Calculated properties

r2SCAN meta-GGA gives Sr4NiPtCu2P4 (Imm2) (-1% biaxial strain in the (001) plane) a cell volume per atom of 20 Å3/atom.
GFN1-xTB (tight binding) predicts that Ti3NbN4 (I4/mmm) (remark: without LO-TO splitting) has a highest phonon wavenumber at q = 0 (without LO–TO splitting) of 510 cm-1.
HISS+SOC gives LaScNi2Sn2 (P-3m1) a cell volume per atom of 21 Å3/atom.
r2SCAN meta-GGA predicts that BaZnGa (P63/mmc) (using the SrZnGa cell parameters) has a ρ0 × λ (∥ c) of 11.48 10⁻¹⁶ Ω m².